Simulation summary

Formula  Case  Theory  Remark  Result
adsorbate-free β-Si3N4(0001)  reaction WF5* → WF4* + F* (further dissociation; following WF6 → WF5* + F*; the grafted W is bonded to three N of the surface), 1.50 nm² simulation cell  r2SCAN+rVV10  the starting surface has a lower form  zero-point energy correction to the activation energy -0.02 eV; zero-point energy correction to the reaction energy 0.00 eV
hydroxylated alpha-Al2O3 (0001) surface with 15.3 bridging OH groups per square nanometre  reaction O-H* + Fe(iPr-amd)2 → O-Fe(iPr-amd)* + HiPr-amd (first ligand exchange; iPr-amd = N,N'-diisopropylacetamidinato), 1.37 nm² simulation cell  r2SCAN+rVV10  crowded by its periodic images  zero-point vibrational contribution to the activation energy out of the adsorbed precursor state -0.11 eV; zero-point energy correction to the transition-state energy relative to the separated reactants -0.12 eV
bare (001)-oriented monoclinic ZrO2 surface  etch step (*Cl)3(*O)(*OH)ZrCl → the surface without it + ZrCl4(g) (ZrCl4 leaving; once the site has reacted with 4 HCl), lateral cell size: 1.07 nm²  r2SCAN+rVV10  the saddle covers only part of the step; the surface is metastable, as it has a lower form  ZPE correction to the activation barrier -0.01 eV
hydrogen-terminated Ge(001)-2×1 surface  reaction SiH2Cl2(g) + H* → SiHCl2* + H2(g) (exchange with a surface group; the two bonds swap partners) at a surface Sn atom next to Ge, 2.56 nm² simulation cell  r2SCAN+rVV10  -  zero-point vibrational contribution to the activation energy out of the adsorbed precursor state -0.05 eV; zero-point energy correction to the transition-state energy relative to the separated reactants -0.03 eV; ΔE_ZPE of adsorption, prior to reaction 0.02 eV; zero-point vibrational contribution to the energy of reaction, from isolated reactants to isolated products -0.11 eV
amorphous SiO2 with 4.1 OH per nm²  etch step (*O)Si(OH)3 + H2O(g) + H2O(g) → *OH + H2O(g) + Si(OH)4(g) (H2O breaking the last Si-O back bond, with a second H2O as the proton's relay; once the site has reacted with 1 H2O), at a site where one Si atom starts bonded to O at 1.61, O at 1.62, O at 1.63, O at 1.64 Å, 1.45 nm² cell  r2SCAN+rVV10  one patch of a glass that a learned potential made; one site of one small amorphous model; the surface is metastable, as it has a lower form  ZPE correction to Ea (from the adsorbed state) -0.06 eV; zero-point energy correction to the transition-state energy, relative to the separated reactants 0.16 eV; ZPVE correction to the pre-reaction co-adsorption energy of both molecules 0.21 eV; difference in zero-point vibrational energy between the separated products and the separated reactants -0.01 eV
amorphous Si2N2O with 1.7 NH2, 3.4 OH and 3.4 NH per nm²  etch step (*N)(*O)2Si(NH2) + HCl(g) → (*O)2SiCl(NH2) + *NH (HCl breaking the Si-N back bond), at the Si that starts bonded to O at 1.63, O at 1.64, N at 1.71 and N at 1.72 Å, whose 1.72 Å bond breaks, 1.18 nm² cell  r2SCAN+rVV10  a proton is already shared or passed in the adsorbed state; one patch of a glass that a learned potential made; one site of one small amorphous model; the surface is metastable, as it has a lower form  barrier ZPE correction (referenced to the adsorbed initial state) -0.12 eV; ΔZPE_ads (before reaction) 0.13 eV
clean (0001) surface of Co  reaction WF4* → WF3* + F* (further dissociation; following WF6 → WF5* + F* and then WF5* → WF4* + F*; the grafted W is bonded to five Co of the surface), 0.84 nm² simulation cell  r2SCAN+rVV10  -  zero-point energy correction to the activation energy -0.05 eV; zero-point energy correction to the reaction energy -0.04 eV
bare MgO(100)  reaction NH3 → NH2* + H* (dissociative adsorption), 1.41 nm² cell  r2SCAN+rVV10  the saddle covers only part of the step; the saddle may be that of another motion  ZPE correction to the activation barrier, measured from the start of the path 0.00 eV; zero-point energy correction to the transition-state energy relative to the separated reactants 0.06 eV
bare wz-ZnO(10-10) slab  etch step CF3I(g) → CF3 (on 1 O) + I (on 2 Zn) (CF3I breaking its C-I bond), lateral cell size: 1.34 nm²  r2SCAN+rVV10  -  barrier ZPE correction (referenced to the adsorbed initial state) -0.03 eV; ZPE correction to the transition-state energy relative to the separated reactants -0.01 eV; ΔZPE_ads (before reaction) 0.01 eV; zero-point energy correction to the reaction energy relative to the separated reactants 0.04 eV
otherwise clean Si0.5Ge0.5(001)-(2×1) coherently strained to Si (−2.0% strain)  reaction In(CH3)2* → InCH3* + CH3* (decomposition of an adsorbed fragment; the group's CH3 moves to a surface Si atom that is three or more bonds from its site, and its In atom bonds to a surface Si atom that is two bonds from its site) at the two atoms of one dimer (Si-In(CH3)2 and Si-CH3), 2.36 nm² simulation cell  r2SCAN+rVV10  one random arrangement of the alloy  ZPE correction to the activation barrier, measured from the start of the path -0.02 eV
uncovered monoclinic WO3 (001)  ligand transfer O* + CCl4 → O-CCl3* + Cl*, which hands Cl to a top W atom (originally bonded to 5 O), in-plane supercell area: 1.08 nm2  r2SCAN+rVV10  the saddle may be that of another motion  ZPE correction to Ea (from the adsorbed state) 0.00 eV; zero-point energy correction to the transition-state energy, relative to the separated reactants 0.02 eV
clean IrO2(110)  etch step *OH + *OH → *O + H2O(g) (H2O forming from OH and a neighbouring OH; once the site has reacted with 2 HCl), in-plane supercell area: 1.20 nm2  r2SCAN+rVV10  the initial surface may have a lower form  ZPE correction to the activation energy -0.19 eV